{"compound": "Ti₇Al₆", "space_group": "R3̄m, no. 166", "system": "neutral vacancy on the Ti sublattice (V_Ti) (6-fold site), 52-atom supercell", "method": "r2SCAN", "greatest distance moved by any host atom [Å]": 0.159}
{"compound": "CaMg₂Ti₂O₇", "space_group": "Imm2, no. 44", "system": "neutral interstitial Ti (Tiᵢ), 24-atom supercell", "method": "r2SCAN", "greatest distance moved by any host atom [Å]": 0.970}
{"compound": "Hf₂TiTe₆", "space_group": "R3̄, no. 148", "system": "neutral interstitial Cu (Cuᵢ), 36-atom supercell", "method": "r²SCAN+D3(BJ)", "greatest distance moved by any host atom [Å]": 0.054}
{"compound": "SrPd₆Si₄", "space_group": "P6̄m2, no. 187", "system": "neutral interstitial O (Oᵢ), 33-atom supercell", "method": "r2SCAN", "greatest distance moved by any host atom [Å]": 0.259}
{"compound": "La₄Ge₃", "space_group": "I4̄3d, no. 220", "system": "neutral interstitial La (Laᵢ), 28-atom supercell", "method": "r2SCAN", "greatest distance moved by any host atom [Å]": 0.391}
{"compound": "SrAu₂ZnGa", "space_group": "I4̄m2, no. 119", "system": "neutral interstitial Sr (Srᵢ), 25-atom supercell", "method": "r2SCAN", "greatest distance moved by any host atom [Å]": 2.006}
{"compound": "Pb5SnS4Se2", "space_group": "Pm", "system": "neutral Se vacancy (next to 6 Pb), 24-atom cell", "method": "r2SCAN", "remark": "doubtful: the cells may differ in a second way, such as a distortion that only some of them made, so their differences needn't come from the stated change", "greatest distance moved by any host atom [Å]": 0.595}
{"compound": "TiTe", "space_group": "P4/nmm, no. 129", "system": "neutral interstitial Ti (Tiᵢ), 32-atom supercell", "method": "r²SCAN+D3(BJ)", "greatest distance moved by any host atom [Å]": 0.237}
{"compound": "MnAu₂Al", "space_group": "P6₃/mmc, no. 194", "system": "neutral interstitial O (Oᵢ), 32-atom supercell", "method": "r2SCAN", "greatest distance moved by any host atom [Å]": 0.303}
{"compound": "TiNbGaC", "space_group": "P6̄m2, no. 187", "system": "neutral interstitial C (Cᵢ), 32-atom supercell", "method": "r2SCAN", "greatest distance moved by any host atom [Å]": 0.153}
{"compound": "WAs2", "space_group": "C2/m", "system": "neutral Au interstitial, 36-atom cell", "method": "r2SCAN", "greatest distance moved by any host atom [Å]": 0.516}
{"compound": "KGaCr₂O₈", "space_group": "C2/m, no. 12", "system": "neutral vacancy on the O sublattice (V_O) (site 1 of 3), 36-atom supercell", "method": "r2SCAN", "greatest distance moved by any host atom [Å]": 0.376}
{"compound": "BeZnTe₂", "space_group": "P4̄m2, no. 115", "system": "neutral interstitial Ar (Arᵢ), 32-atom supercell", "method": "HSE06", "greatest distance moved by any host atom [Å]": 0.197}
{"compound": "P", "space_group": "Amm2", "system": "neutral H interstitial, 24-atom cell", "method": "r²SCAN+D3(BJ)", "greatest distance moved by any host atom [Å]": 0.351}
{"compound": "Cd₄Hg₃Te₇", "space_group": "Imm2, no. 44", "system": "neutral interstitial Cd (Cdᵢ), 28-atom supercell", "method": "PBEsol", "greatest distance moved by any host atom [Å]": 2.722}
{"compound": "Cu₄In₃GaO₈", "space_group": "P2/m, no. 10", "system": "neutral interstitial In (Inᵢ), 32-atom supercell", "method": "r2SCAN", "greatest distance moved by any host atom [Å]": 0.659}
{"compound": "Hf₅Zn", "space_group": "P4/mmm, no. 123", "system": "neutral interstitial Hf (Hfᵢ), 24-atom supercell", "method": "r2SCAN", "greatest distance moved by any host atom [Å]": 2.516}
{"compound": "In₂S₃", "space_group": "Cm, no. 8", "system": "neutral interstitial H (Hᵢ), 35-atom supercell", "method": "r2SCAN", "greatest distance moved by any host atom [Å]": 0.305}
{"compound": "InBPAs", "space_group": "Pmm2, no. 25", "system": "neutral In on the P site (In_P), 32-atom supercell", "method": "r2SCAN", "greatest distance moved by any host atom [Å]": 0.347}
{"compound": "Ti9ZnIn2", "space_group": "P4/mmm", "system": "neutral O interstitial, 24-atom cell", "method": "r2SCAN", "greatest distance moved by any host atom [Å]": 0.119}
{"compound": "Sn₈Si₇C", "space_group": "P1, no. 1", "system": "neutral vacancy on the Sn sublattice (V_Sn) (site 2 of 8), 32-atom supercell", "method": "r2SCAN", "greatest distance moved by any host atom [Å]": 0.673}
{"compound": "Sc₃Se", "space_group": "Pnma, no. 62", "system": "neutral interstitial Sc (Scᵢ), 32-atom supercell", "method": "r2SCAN", "greatest distance moved by any host atom [Å]": 0.590}
{"compound": "In₇PAs₄Sb₂", "space_group": "P1, no. 1", "system": "neutral interstitial As (Asᵢ), 28-atom supercell", "method": "r2SCAN", "greatest distance moved by any host atom [Å]": 0.845}
{"compound": "SnGe2Si5", "space_group": "P3m1", "system": "neutral Ge interstitial, 48-atom cell", "method": "r2SCAN", "greatest distance moved by any host atom [Å]": 2.659}